Computed values

Formula  Space group  Case  Method  Conduction band minimum below the vacuum level [eV]
TiGeO4  Cmmm  (010) surface, 9.8 Å film  PBE  6.66